According to PBE, CsK3Ag2Bi2 [Pm] has an avg. distance from K to its 15 NNs of 4.099 angstrom and an avg. distance from Cs to its 15 NNs of 4.098 angstrom.

At the PBE level, Cs<sub>3</sub>KAg<sub>2</sub>SbBi [Pm] shows an avg. distance from K to its 15 NNs of 4.241 angstrom and an avg. distance from Cs to its 15 NNs of 4.217 angstrom.

At the PBE level, CsK3Ag2SbBi [Pm] shows an avg. distance from K to its 15 NNs of 4.062 angstrom and an avg. distance from Cs to its 15 NNs of 4.059 angstrom.